{"formula": "BeTeO₄", "sg": "C222₁", "xc": "r²SCAN", "average volume per atom [Å3/atom]": 14}